Computed values

Compound, Method, Remark, "σ(ΔE_rxn) over sites for filling V_O from ½Cl2 (q = 0 → +1, E_F = E_C) [eV]"
Cl on O's site in amorphous In-Zn oxide (In:Zn = 2:1), HSE06 (relaxed in HSE06), a learned potential made the glass; not checked against measurements; the sites that gave a value needn't be typical, 0.29